DFT results

Calculations on a shorted capacitor of tetragonal (P4mm) PbTiO3 (001) between RuO2-ended SrRuO3(001) electrodes (17 cation planes thick, ending in PbO, cubic perovskite SrRuO3 strained to fit the film, abrupt single-domain model, with Ca in place of all the outermost cations at its top interface, at the bottom electrode) with RPBE on r²SCAN+rVV10 geometries (remark: the same calculation in r2SCAN+rVV10 missed its lab check; sensitive to spin; a band edge is near the Fermi level in r2SCAN+rVV10, so carriers may spill into the film; includes any change in the interface's bonding) yield a Φn(P away from electrode) − Φn(P toward electrode) of 1.09 eV.
Calculations on a shorted capacitor of polar (Pca21) Hf0.5Zr0.5O2 (111) between Rh(111) electrodes (6 cation planes thick, ordered alloy, fcc Rh strained to fit the film, abrupt single-domain model, polarization counted from cubic fluorite, with 1/2 H added for each outermost cation at its top interface, at the top electrode) with TASK on r²SCAN+rVV10 geometries (remark: the same calculation in r2SCAN+rVV10 missed its lab check; includes any change in the interface's bonding) yield a Φn(P away from electrode) − Φn(P toward electrode) of 0.01 eV.
With RPBE on r²SCAN+rVV10 geometries, we obtain for a shorted FeCAP made of (001)-oriented Pca21 Hf₀.₅Zr₀.₅O₂ and (111)-oriented, tantalum-terminated TaN electrodes (8 cation planes thick, ordered alloy, rock-salt TaN strained to fit the film, abrupt single-domain model, polarization counted from cubic fluorite, with 1/2 F added for each outermost cation at its top interface, at the bottom electrode) (remark: the same calculation in r2SCAN+rVV10 missed its lab check; an electrode reconstructed; includes any change in the interface's bonding) a Φn(P away from electrode) − Φn(P toward electrode) of -0.74 eV.
Calculations on a shorted capacitor of polar (Pca21) Hf0.5Zr0.5O2 (001) between Ir(110) electrodes (8 cation planes thick, ordered alloy, fcc Ir strained to fit the film, abrupt single-domain model, polarization counted from cubic fluorite) with PBEsol with a finer k-mesh on r²SCAN+rVV10 geometries (remark: the same calculation in r2SCAN+rVV10 missed its lab check; includes any change in the interface's bonding) yield a Φn(P away from electrode) − Φn(P toward electrode) of -0.36 eV.
With LDA on r²SCAN+rVV10 geometries, we obtain for a short-circuited Mo(110)/Hf₀.₅Zr₀.₅O₂(001)/Mo(110) capacitor with a polar Pca2_1 film (8 cation planes thick, ordered alloy, bcc Mo strained to fit the film, abrupt single-domain model, polarization counted from cubic fluorite, with Pt in place of the metal of the electrode's first plane at its top interface, at the bottom electrode) (remark: the same calculation in r2SCAN+rVV10 missed its lab check; an electrode reconstructed; includes any change in the interface's bonding) a Φn(P away from electrode) − Φn(P toward electrode) of 0.31 eV.
With RPBE on r²SCAN+rVV10 geometries, we obtain for a shorted capacitor of polar (Pca21) HfO2 (001) between Mo(110) electrodes (8 cation planes thick, bcc Mo strained to fit the film, abrupt single-domain model, polarization counted from cubic fluorite, with 1/2 H added for each outermost cation at its top interface, at the top electrode) (remark: the same calculation in r2SCAN+rVV10 missed its lab check; includes any change in the interface's bonding) a Φn(P away from electrode) − Φn(P toward electrode) of -0.43 eV.
Calculations on a wurtzite AlN(0001) film sandwiched between two Pt(111) electrodes under short-circuit boundary conditions (8 cation planes thick, fcc Pt strained to fit the film, single domain, with 1/3 F added for each outermost cation at its top interface, at the bottom electrode) with PBEsol on r²SCAN+rVV10 geometries (remark: the same calculation in r2SCAN+rVV10 missed its lab check; an electrode reconstructed; an interface reacted; includes any change in the interface's bonding) yield a Φn(P away from electrode) − Φn(P toward electrode) of -0.07 eV.
Calculations on a wurtzite Ga₀.₆₇Sc₀.₃₃N(0001) film sandwiched between Al-terminated RhAl(001) electrodes under short-circuit conditions (8-cation-layer monodomain film, minority cations ordered in zigzag chains, sharp interfaces, CsCl-structure RhAl electrodes strained to the film lattice) with r²SCAN+rVV10 (remark: this method missed its lab check; includes any change in the interface's bonding) yield a Φn(P away from electrode) − Φn(P toward electrode) of -1.26 eV and a screening length λ_eff of -0.045 Å.
Calculations on a short-circuited Ru(0001)/Hf₀.₅Zr₀.₅O₂(111)/Ru(0001) capacitor with a polar Pca2_1 film (6 cation planes thick, ordered alloy, hcp Ru strained to fit the film, abrupt single-domain model, polarization counted from cubic fluorite, with V in place of all the outermost cations and 1/2 O added for each outermost cation at its top interface, at the bottom electrode) with spin-polarized r²SCAN+rVV10 on geometries relaxed without spin (remark: the same calculation in r2SCAN+rVV10 missed its lab check; sensitive to spin; includes any change in the interface's bonding) yield a Φn(P away from electrode) − Φn(P toward electrode) of -0.17 eV.
With spin-polarized r²SCAN+rVV10 on geometries relaxed without spin, we obtain for a thin-film GaN(0001) capacitor (wurtzite phase, LaO-terminated LaNiO₃(001) electrodes, short-circuited) (N = 8 cation layers, cubic (Pm-3m) perovskite LaNiO₃ electrodes in-plane strained to the film, one domain) (remark: the same calculation in r2SCAN+rVV10 missed its lab check; an electrode reconstructed; an interface reacted; includes any change in the interface's bonding) a Φn(P away from electrode) − Φn(P toward electrode) of 0.94 eV.
With TASK on r²SCAN+rVV10 geometries, we obtain for a short-circuited Rh(111)/HfO₂(001)/Rh(111) capacitor with a polar Pca2_1 film (tFE = 8 cation layers, Rh (fcc) strained to the FE, abrupt interfaces, single domain, P referenced to Fm-3m fluorite) (remark: the same calculation in r2SCAN+rVV10 missed its lab check; the electrode is strained by up to 5.8%; includes any change in the interface's bonding) a Φn(P away from electrode) − Φn(P toward electrode) of -0.77 eV.
Calculations on the TiC(110)/wz-AlN(0001)/TiC(110) stack in short circuit (slab spanning 8 cation planes, NaCl-structure TiC constrained to the film's in-plane lattice, one domain) with r²SCAN+rVV10 (remark: this method missed its lab check; an electrode reconstructed; an interface reacted; includes any change in the interface's bonding) yield a Φn(P away from electrode) − Φn(P toward electrode) of 0.42 eV and a screening length λ_eff of 0.014 Å.
Calculations on a short-circuited Ru(0001)/HfO₂(111)/Ru(0001) capacitor with a polar Pca2_1 film (abrupt-interface single-domain slab with 10 cation planes, film lattice imposed in plane on hcp Ru, zero of polarization at cubic fluorite) with RPBE on r²SCAN+rVV10 geometries (remark: the same calculation in r2SCAN+rVV10 missed its lab check; includes any change in the interface's bonding) yield a Φn(P away from electrode) − Φn(P toward electrode) of -0.25 eV.
Calculations on a short-circuited W(110)/ZrO₂(001)/W(110) capacitor with a polar Pca2_1 film (abrupt single-domain model, 10 cation planes across the film, bcc W lattice-matched to the film by strain, cubic fluorite as the polarization reference) with PBEsol on r²SCAN+rVV10 geometries (remark: the same calculation in r2SCAN+rVV10 missed its lab check; includes any change in the interface's bonding) yield a Φn(P away from electrode) − Φn(P toward electrode) of -0.27 eV.
With r²SCAN+rVV10, we obtain for a shorted capacitor of polar (Pca21) Hf0.5Zr0.5O2 (001) between W(110) electrodes (8 cation planes thick, ordered alloy, bcc W strained to fit the film, abrupt single-domain model, polarization counted from cubic fluorite, with 1/2 O added for each outermost cation at its top interface, at the top electrode) (remark: this method missed its lab check; includes any change in the interface's bonding) a Φn(P away from electrode) − Φn(P toward electrode) of 0.18 eV and a screening length λ_eff of 0.014 Å.
With LDA on r²SCAN+rVV10 geometries, we obtain for a shorted FeCAP made of (001)-oriented Pca21 HfO₂ and (111)-oriented, tantalum-terminated TaN electrodes (tFE = 8 cation layers, B1-TaN strained to the FE lattice, abrupt monodomain model, P vs. cubic fluorite) (remark: the same calculation in r2SCAN+rVV10 missed its lab check; an electrode reconstructed; includes any change in the interface's bonding) a Φn(P away from electrode) − Φn(P toward electrode) of -0.79 eV.
With PBEsol with a finer k-mesh on r²SCAN+rVV10 geometries, we obtain for a shorted FeCAP made of (001)-oriented Pca21 Hf₀.₅Zr₀.₅O₂ and (111)-oriented, hafnium-terminated HfN electrodes (film thickness 8 cation planes, ordered cation arrangement, misfit strain taken up by rock-salt HfN, sharp interfaces, no domain walls, P measured from cubic fluorite) (remark: the same calculation in r2SCAN+rVV10 missed its lab check; the electrode is strained by up to 5.3%; includes any change in the interface's bonding) a Φn(P away from electrode) − Φn(P toward electrode) of 0.47 eV.
With TASK on r²SCAN+rVV10 geometries, we obtain for the Pt(111)/Pca2_1-Hf₀.₅Zr₀.₅O₂(111)/Pt(111) junction in short circuit (6 cation planes thick, ordered alloy, fcc Pt strained to fit the film, abrupt single-domain model, polarization counted from cubic fluorite, with 1/2 O added for each outermost cation at its top interface, at the top electrode) (remark: the same calculation in r2SCAN+rVV10 missed its lab check; an electrode reconstructed; includes any change in the interface's bonding) a Φn(P away from electrode) − Φn(P toward electrode) of -0.44 eV.
With PBEsol on r²SCAN+rVV10 geometries, we obtain for a short-circuited Ag(111)/Hf₀.₅Zr₀.₅O₂(001)/Ag(111) capacitor with a polar Pca2_1 film (idealized single-domain stack with sharp interfaces, ordered alloy film of 8 cation planes, its in-plane lattice imposed on cubic close-packed Ag, polarization taken as the change from cubic fluorite) (remark: the same calculation in r2SCAN+rVV10 missed its lab check; includes any change in the interface's bonding) a Φn(P away from electrode) − Φn(P toward electrode) of -0.50 eV.
With r²SCAN+rVV10, we obtain for a shorted capacitor of tetragonal (P4mm) PbZr0.5Ti0.5O3 (001) between TiN(001) electrodes (17 cation planes thick, ending in (Zr,Ti)O2, ordered alloy, rock-salt TiN strained to fit the film, abrupt single-domain model) (remark: this method missed its lab check; the electrode is strained by up to 5.5%; carriers spilled into the film in r2SCAN+rVV10, so barriers and fields reflect a pinned band edge, not the interface; includes any change in the interface's bonding) a Φn(P away from electrode) − Φn(P toward electrode) of 0.57 eV and a screening length λ_eff of 0.032 Å.
Calculations on a shorted capacitor of tetragonal (P4mm) PbZr0.5Ti0.5O3 (001) between Co-ended CoAl(001) electrodes (17 cation planes thick, ending in (Zr,Ti)O2, ordered alloy, CsCl-type CoAl strained to fit the film, abrupt single-domain model) with PBEsol on r²SCAN+rVV10 geometries (remark: the same calculation in r2SCAN+rVV10 missed its lab check; sensitive to spin; a band edge is near the Fermi level in r2SCAN+rVV10, so carriers may spill into the film; includes any change in the interface's bonding) yield a Φn(P away from electrode) − Φn(P toward electrode) of 1.13 eV.
Calculations on a shorted capacitor of wurtzite Al0.67Sc0.33N (0001) between Pt(111) electrodes (8 cation planes thick, ordered alloy with zigzag chains of the rarer cation, fcc Pt strained to fit the film, abrupt single-domain model, with Hf in place of all the outermost cations at its top interface, at the top electrode) with LDA on r²SCAN+rVV10 geometries (remark: the same calculation in r2SCAN+rVV10 missed its lab check; includes any change in the interface's bonding) yield a Φn(P away from electrode) − Φn(P toward electrode) of 1.37 eV.
Calculations on a (001)-oriented ferroelectric PbZr₀.₅Ti₀.₅O₃ film (P4mm) sandwiched between short-circuited iridium-terminated IrAl(001) electrodes (17 cation planes thick, ending in PbO, ordered alloy, CsCl-type IrAl strained to fit the film, abrupt single-domain model) with TASK on r²SCAN+rVV10 geometries (remark: the same calculation in r2SCAN+rVV10 missed its lab check; the electrode is strained by up to 5.7%; includes any change in the interface's bonding) yield a Φn(P away from electrode) − Φn(P toward electrode) of -0.17 eV.
Calculations on a shorted capacitor of wurtzite Ga0.67Sc0.33N (0001) between N-ended HfN(111) electrodes (8 cation planes thick, ordered alloy with zigzag chains of the rarer cation, rock-salt HfN strained to fit the film, abrupt single-domain model) with RPBE on r²SCAN+rVV10 geometries (remark: the same calculation in r2SCAN+rVV10 missed its lab check; an electrode reconstructed; includes any change in the interface's bonding) yield a Φn(P away from electrode) − Φn(P toward electrode) of 1.46 eV.